First-principles data

At the the study of adsorption in HSE06+D4 (starting from r2SCAN+rVV10's structures) level, a SnCdCu2TeS3(010) slab (Cm) shows an adsorption energy of O by HSE06+D4 of 1.87 eV, an adsorption energy of S by HSE06+D4 of 0.12 eV and an adsorption energy of O less that of S by HSE06+D4 of 1.747 eV.